Calculated properties

Ba₂NiAl₃O₈ [P2₁, monoclinic]
functional: PBE+U
total magnetic moment per atom: 0.2 μB/atom